According to HSEsol, a neutral rhodium monovacancy in Y4Ru3Rh (P4/mmm, #123) (32-site supercell) has a density of states within about 0.4 eV of the Fermi level of 0.477 states/eV per atom.
According to HISS, gold replacing palladium (site 2 of 2) in BaPd3Ge (Imma, #74) (1 of 18 replaced) has a density of states within about 0.4 eV of the Fermi level of 0.342 states/eV per atom.